Computed values

Task: estimate the GGA-PBEsol result for wurtzite GaN co-doped with Ca (4.17% of cation sites) and Ti (4.17% of cation sites) (stress-free, one quasi-random Ga44Ca2Ti2N48 cell, lowest unconstrained path found for polarization reversal in 48 formula units) (remark: not checked against measurements).
Answer: polarization switching barrier 100.7 meV per formula unit

Q: What does HSE06 on r2SCAN+rVV10 geometries give for lanthanum-doped wurtzite GaN (16.7% of cation sites) ((0001) film at +1% biaxial strain, one quasi-random Ga40La8N48 cell, uniform polarization reversal through the layered hexagonal structure) (remark: not checked against measurements)?
A: The polarization switching barrier is 421.2 meV per formula unit.

Task: estimate the r²SCAN result for Pca2₁ Hf<sub>0.5</sub>Zr<sub>0.5</sub>O<sub>2</sub> with 6.25% Sc on cation sites, compensated by vacancies on 1.56% of O sites ((001) film at -1% biaxial strain, one quasi-random Hf15Zr15Sc2O63 cell, uniform polarization reversal through the tetragonal structure) (remark: not checked against measurements).
Answer: polarization switching barrier 49.0 meV per formula unit, relative energy of the reversed state (initial state = 0, dopants not redistributed) 6.6 meV per formula unit and half the switched polarization along c 51.5 μC/cm²

Q: What does r²SCAN give for indium-doped wurtzite GaN (33.3% of cation sites) ((0001) film at -3% biaxial strain, one quasi-random Ga32In16N48 cell, uniform polarization reversal through the layered hexagonal structure) (remark: not checked against measurements)?
A: The polarization switching barrier is 601.7 meV per formula unit, the relative energy of the reversed state (initial state = 0, dopants not redistributed) is 0.2 meV per formula unit and the half the switched polarization along c is 136.2 μC/cm².

Q: What does LDA give for wurtzite ZnO with Ca on 4.17% of the cation sites (stress-free, one quasi-random Zn46Ca2O48 cell, lowest unconstrained path found for polarization reversal in 48 formula units) (remark: not checked against measurements)?
A: The polarization switching barrier is 61.2 meV per formula unit.

Q: What does r2SCAN+rVV10 give for P6_3mc ZnO ((0001) film at 0% biaxial strain, lowest unconstrained path found for polarization reversal in 48 formula units) (remark: not checked against measurements)?
A: The polarization switching barrier is 69.5 meV per formula unit.

Q: What does GGA-PBEsol give for aluminum-doped wurtzite Ga<sub>0.75</sub>Sc<sub>0.25</sub>N (33.3% of cation sites) (stress-free, one quasi-random Ga20Al16Sc12N48 cell, uniform polarization reversal through the layered hexagonal structure) (remark: not checked against measurements)?
A: The polarization switching barrier is 180.9 meV per formula unit and the relative energy of the reversed state (initial state = 0, dopants not redistributed) is 2.1 meV per formula unit.

Task: estimate the LDA result for Pca2₁ HfO<sub>2</sub> with 6.25% La on cation sites, compensated by vacancies on 1.56% of O sites (stress-free, one quasi-random Hf30La2O63 cell, uniform polarization reversal through the tetragonal structure) (remark: not checked against measurements; the tetragonal structure is distorted).
Answer: polarization switching barrier 63.7 meV per formula unit, relative energy of the reversed state (initial state = 0, dopants not redistributed) 43.4 meV per formula unit and half the switched polarization along c 50.2 μC/cm²

Q: What does r²SCAN give for polar orthorhombic Hf<sub>0.5</sub>Zr<sub>0.5</sub>O<sub>2</sub> with Ce substituting for 6.25% of the cations ((111) film at -2% biaxial strain, one quasi-random Hf15Zr15Ce2O64 cell, uniform polarization reversal with oxygen crossing the cation planes, through Pbcm) (remark: not checked against measurements)?
A: The polarization switching barrier is 144.2 meV per formula unit, the relative energy of the reversed state (initial state = 0, dopants not redistributed) is 6.2 meV per formula unit and the half the switched polarization along c is 68.0 μC/cm².

Q: What does r2SCAN+rVV10 give for Gd–Ga co-doped polar o-phase ZrO<sub>2</sub> (Pca2_1) with Gd on 3.12% and Ga on 3.12% of cation sites, compensated by vacancies on 1.56% of O sites (stress-free, one quasi-random Zr30GdGaO63 cell, lowest unconstrained path found for polarization reversal in 32 formula units) (remark: not checked against measurements; its saddle is one of uniform reversal)?
A: The polarization switching barrier is 20.6 meV per formula unit.

Task: estimate the GGA-PBEsol result for Gd–Sc co-doped polar o-phase HfO<sub>2</sub> (Pca2_1) with Gd on 3.12% and Sc on 3.12% of cation sites, compensated by vacancies on 1.56% of O sites (stress-free, one quasi-random Hf30GdScO63 cell, uniform polarization reversal through the tetragonal structure) (remark: not checked against measurements).
Answer: polarization switching barrier 62.4 meV per formula unit, relative energy of the reversed state (initial state = 0, dopants not redistributed) 10.5 meV per formula unit and half the switched polarization along c 50.3 μC/cm²

Task: estimate the r²SCAN result for polar orthorhombic (Pca21) HfO2 with Ca on 3.12% of the cation sites and compensating vacancies on 1.56% of the O sites ((111) film at 0% biaxial strain, one quasi-random Hf31CaO63 cell, uniform polarization reversal through the tetragonal structure) (remark: not checked against measurements).
Answer: polarization switching barrier 70.2 meV per formula unit, relative energy of the reversed state (initial state = 0, dopants not redistributed) 16.4 meV per formula unit and half the switched polarization along c 47.9 μC/cm²

Q: What does r²SCAN give for wurtzite Al0.75Sc0.25N with Zn on 2.08% of the cation sites and Si on 2.08% of the cation sites (stress-free, one quasi-random Al34Sc12SiZnN48 cell, uniform polarization reversal through the layered hexagonal structure) (remark: not checked against measurements)?
A: The polarization switching barrier is 137.1 meV per formula unit, the relative energy of the reversed state (initial state = 0, dopants not redistributed) is 7.4 meV per formula unit and the half the switched polarization along c is 118.5 μC/cm².

Task: estimate the HSE06 on r2SCAN+rVV10 geometries result for wurtzite GaN co-doped with Zn (25% of cation sites) and Hf (25% of cation sites) (stress-free, one quasi-random Ga24Zn12Hf12N48 cell, uniform polarization reversal through the layered hexagonal structure) (remark: not checked against measurements).
Answer: polarization switching barrier 193.2 meV per formula unit

Task: estimate the r2SCAN+rVV10 result for Pca2₁ Hf<sub>0.5</sub>Zr<sub>0.5</sub>O<sub>2</sub> with 6.25% Y on cation sites, compensated by vacancies on 1.56% of O sites ((111) film at 0% biaxial strain, one quasi-random Hf15Zr15Y2O63 cell, uniform polarization reversal with oxygen crossing the cation planes, through Pbcm) (remark: not checked against measurements).
Answer: polarization switching barrier 148.6 meV per formula unit, relative energy of the reversed state (initial state = 0, dopants not redistributed) 3.6 meV per formula unit, half the switched polarization along c 66.5 μC/cm² and out-of-plane component of the spontaneous polarization (P<sub>s</sub>) 38.7 μC/cm²

Task: estimate the HSE06 on r2SCAN+rVV10 geometries result for gallium-doped wurtzite Al<sub>0.67</sub>Sc<sub>0.33</sub>N (8.33% of cation sites) ((0001) film at -2% biaxial strain, one quasi-random Al28Sc16Ga4N48 cell, uniform polarization reversal through the layered hexagonal structure) (remark: not checked against measurements).
Answer: polarization switching barrier 390.7 meV per formula unit